Computed values

low-density amorphous InGaZnO4 (5.53 g/cm³), Zn atom (bonded to 4 O; 2.89 Å from the defect) at interstitial H (charge -1; as a hydroxyl; nearest metals Ga at 2.4 Å, In at 2.8 Å, In at 2.8 Å, Ga at 2.9 Å and Zn at 2.9 Å) / LAK on r2SCAN geometries (remark: such values missed their lab check; a learned potential made the glass; it may ionize in a larger cell; metals trap two of the electrons, and in HSE06 such forms are almost never as stable as charge +1; includes a lasting rearrangement of the glass; the sign means little, as η is near 1) / zinc-67 quadrupolar coupling C_Q 18.9 MHz
amorphous In-Ga-Zn oxide (In:Ga:Zn = 1:1:2), Zn atom (bonded to 4 O; 3.85 Å from the defect) at an O vacancy holding two H (charge +2; as one H on metal and a hydroxyl; the missing O was bonded to 1 In and 3 Zn; nearest metals Zn at 2.0 Å, Zn at 2.0 Å, In at 2.1 Å, Zn at 2.4 Å and Zn at 3.6 Å) / LAK on r2SCAN geometries (remark: such values missed their lab check; a learned potential made the glass) / zinc-67 quadrupolar coupling C_Q 25.9 MHz
amorphous In-Ga-Zn oxide (In:Ga:Zn = 3:1:2), Zn atom (bonded to 4 O; 2.58 Å from the defect) at interstitial H (charge -1; as a hydroxyl; nearest metals Zn at 2.4 Å, Zn at 2.4 Å, Zn at 2.6 Å, In at 2.6 Å and In at 2.7 Å) / r²SCAN (remark: such values missed their lab check; a learned potential made the glass; it may ionize in a larger cell; metals trap two of the electrons, and in HSE06 such forms are almost never as stable as charge +1) / zinc-67 quadrupolar coupling C_Q 16.8 MHz / η_Q 0.58